Calculations on a single Ru adatom on Mo(110) with Ag in a quarter of its top layer with r2SCAN+rVV10 (remark: the added element's arrangement is assumed) yield a distance to the nearest Mo atom (at the easiest hop's saddle) of 2.16 Å, a height above the clean surface's outermost atom (at the easiest hop's saddle) of 1.51 Å, a Bader charge (at the easiest hop's saddle) of -0.31 e and a magnitude of its Hirshfeld spin moment (at the easiest hop's saddle) of 0.58 μB.